Formula & System & Theory & Remark & Result \\
\hline
CNH2(ads) → CNH(ads) + H(ads) on RuAl(110) with mixed Al/Ru termination & - & RPBE//rev-vdW-DF2 & not checked against measurements & reaction energy (each species adsorbed separately) 0.17 eV \\
bare TiN(100) & reaction SiCl3* → SiCl2* + Cl* (further dissociation; following Si2Cl6 → SiCl3* + SiCl3*; the grafted Si is bonded to no atom of the surface; SiCl3 = trichlorosilyl), 1.16 nm² cell & RPBE//r2SCAN+rVV10 & not checked against measurements; its electronic state is in doubt & activation barrier 0.78 eV; reverse barrier 0.35 eV \\
Ge(100)-(2×1) with each dimer capped by two H, one per atom, plus 0.8 adsorbed O per nm² & 1.28 nm² cell & r2SCAN+rVV10 & from a provisional projection & mean O-Ge ICOHP (added O bonded to 1 Ge and 1 H) -7.03 eV; mean O-Ge bond order ICOBI (added O bonded to 1 Ge and 1 H) 0.81; mean O-H ICOHP (added O bonded to 1 Ge and 1 H) -9.10 eV; mean O-H bond order ICOBI (added O bonded to 1 Ge and 1 H) 0.82 \\
m-HfO2 & Nb_Hf–Sn_Hf, charge -2, spin 1/2, about C1 symmetry, nucleus: Hf with 7 O at 2.04 to 2.25 Å, 3.54 Å from the atom with the most spin & HSE06 & - & net spin on the atom (in its Voronoi cell) 0.002 electrons; net d spin on the atom (in its PAW sphere) 0.001 electrons \\